DFT results

* tetragonal InGaAsSb (P4mm), -0.75% biaxial strain in the (001) plane: HISS+SOC theoretical band gap E_g 0.00 eV
* rutile-type zirconium(IV) oxide, +3% biaxial strain in the (001) plane: rigid-ion Morse (force field) E(ε) − E(0) 30.53 meV atom⁻¹, average of the two in-plane principal stresses (tension taken as positive) 12.33 GPa
* LiLaAg2 (R-3m): mBEEF ΔH_f -0.32 eV atom⁻¹
* orthorhombic ZrTiPdPtSi2 (I212121): MS1 (remark: doubtful) effective mass of electrons 1.24 m_e
* monoclinic Sc2NbVO7 (Cm): SOGGA (remark: doubtful) orientationally averaged effective hole mass (harmonic average) 2.070 m_e
* tetragonal Ba3CdN2O (P4/mmm): r2SCAN meta-GGA ΔH_f -1.09 eV atom⁻¹
* orthorhombic Sn2SeS (Pmc21): GAM theoretical band gap E_g 0.62 eV
* Cu2ZnGeSeSTe2 (Cm): HISS volume per atom 23.5 Å3/atom
* cubic MgZrRu4 (F-43m), +3% biaxial strain in the (001) plane, other dimensions held: DFT (PBEsol) mean density of states in a window of roughly ±0.2 eV centred on E_F 1.252 states/eV per atom, E(ε) − E(0) 36.66 meV atom⁻¹, average of the two in-plane principal stresses (tension taken as positive) 11.52 GPa
* tetragonal TaCo2Al (P4/mmm): r2SCAN meta-GGA lowest optical-branch frequency at the BZ center (negative for an imaginary mode) 144.8 cm^-1
* rhombohedral Ga4PAs2Sb (R3m): HSE06 hybrid DFT volume per atom 23.7 Å3/atom
* Zr3NbC4 (Cmmm): SCAN+rVV10 volume per atom 12.5 Å3/atom
* tetragonal Ti2AgCu (P4mm), on the lattice of Hf2AgCu: r2SCAN meta-GGA (remark: without LO-TO splitting) top zone-centre optical mode 244 cm^-1
* tetragonal MgTi2Sn (P4/mmm): DFT (PBEsol) mean density of states in a window of roughly ±0.2 eV centred on E_F 1.003 states/eV per atom, mean Fermi velocity ⟨v_F⟩ 3.013 10⁵ m/s, polycrystalline shear modulus in the Voigt-Reuss-Hill approximation 58.12 GPa, isotropic Young's modulus in the Voigt–Reuss–Hill (VRH) scheme 145.6 GPa, single-crystal elastic constant C11 143.8 GPa, single-crystal elastic constant C12 75.22 GPa
* tetragonal LiNaMoO4 (I-4): DFT-LDA (remark: doubtful: it includes the strain energy of another functional's geometry) ΔH_f -2.26 eV atom⁻¹
* tetragonal Al5P3As2 (I-4m2): DFT (PBEsol) polycrystalline transverse sound velocity 3.837 km s⁻¹, Debye characteristic temperature from elastic data 458.2 K